DD-PBE0 on HSE06 geometries run on alpha-alumina (R-3c), platinum substituting for aluminum, charge -1, spin 1, about C3 symmetry, nucleus: Al with 6 O at 1.89 to 1.95 Å, 2.71 Å from the atom with the most spin (remark: the isotropic part lacks core polarization) finished: isotropic ²⁷Al hyperfine coupling a = -3.31 MHz, axial ²⁷Al hyperfine coupling b (A∥ = a + 2b) = 0.67 MHz
HSE06 run on wurtzite AlN (P63mc), Y on Al's site next to a vacancy of N, charge 0, spin 1/2, about Cs symmetry, nucleus: Al with 3 N at 1.87 to 1.92 Å, 2.93 Å from the atom with the most spin (remark: the isotropic part lacks core polarization) finished: isotropic ²⁷Al hyperfine coupling a = 272 MHz, axial ²⁷Al hyperfine coupling b (A∥ = a + 2b) = 24.3 MHz